First-principles data

HSE12s run on Ag3Zn2F8 [C2/m], (110) surface, 11.1 Å film finished: calculated smallest direct gap = 0.195 eV
HSE06 run on SrScCuTe3 [#11], (010) facet, 6.3 Å thick layer finished: calculated smallest direct gap = 1.279 eV
LAK run on InAl4P4As [R3m], (11-20) surface, 5.9 Å film finished: calculated smallest direct gap = 0.934 eV
rVV10 run on Sc2Sb2Se3Te3 [#8], atomically thin sheet, 1 monolayer finished: calculated smallest direct gap = 0.690 eV
HSE06 run on ordered GaP0.5Sb0.5 [#8], (010) facet, 4.1 Å thick layer finished: calculated smallest direct gap = 2.255 eV
GW (G0W0@r2SCAN) run on Sr2AsCl [#166] finished: calculated smallest direct gap = 2.252 eV
HSE06 run on Fr4TlBr5 [#79] finished: calculated smallest direct gap = 4.868 eV
r2SCAN+SOC run on SrO [#194] finished: calculated smallest direct gap = 3.049 eV [measured: SrO (phase not stated): smallest direct gap 5.79 eV (2 K, at X)]
HISS+SOC run on Bi2OSF2 [#26], (110) facet, 10.3 Å thick layer finished: calculated smallest direct gap = 3.187 eV
HSE06 run on Lu2Te3 [#148], (11-20) facet, 11.0 Å thick layer finished: calculated smallest direct gap = 1.819 eV
HSE06 run on InGa2AlO6 [R-3], (11-20) surface, 10.3 Å film finished: calculated smallest direct gap = 3.864 eV
HSEsol run on MgI2 [#156], atomically thin sheet, 1 monolayer finished: calculated smallest direct gap = 5.017 eV, hole mass (harmonic mean over directions) = 0.590 m_e
LDA run on MoSSe [#59], atomically thin sheet, 1 monolayer finished: calculated smallest direct gap = 1.639 eV
HSE06+D3(BJ) run on Zr2SSeTe2 [#6], atomically thin sheet, thickness of 3 layers (remark: doubtful) finished: calculated smallest direct gap = 0.286 eV
sX-LDA run on CsMgI3 [#194], (10-10) facet, 7.0 Å thick layer finished: calculated smallest direct gap = 4.099 eV [measured: bulk CsMgI3 (CsNiCl3 type, P63/mmc): band gap 4.8 eV (approximate value)]
PBEsol run on Cs2ThCl6 [#225], (111) facet, 18.5 Å thick layer finished: calculated smallest direct gap = 4.912 eV
HSEsol run on Ge5Si [#189] finished: calculated smallest direct gap = 0.566 eV
r²SCAN run on Ag2ZnGeS4 [#31] finished: calculated smallest direct gap = 1.200 eV [measured: Ag2ZnGeS4 (tetragonal, I-42m): band gap 2.5 eV]
HSEsol+SOC run on NaBGeO4 [#82], (100) facet, 4.8 Å thick layer finished: calculated smallest direct gap = 6.013 eV
PBEsol run on Ba3In2As4 [#12], (010) facet, 8.8 Å thick layer finished: calculated smallest direct gap = 0.399 eV
LDA run on In2SiS3 [P-1], sheet, 2 layers finished: calculated smallest direct gap = 1.932 eV
r2SCAN+D3(BJ)-ATM run on CaSnTeO6 [#149], (11-20) facet, 5.3 Å thick layer finished: calculated smallest direct gap = 2.254 eV
HSEsol run on CsRbLa2O4 [#187], (11-20) facet, 9.3 Å thick layer finished: calculated smallest direct gap = 2.617 eV
HSE06+D3(BJ) run on SnAs [#160], atomically thin sheet, thickness of 2 layers finished: calculated smallest direct gap = 1.205 eV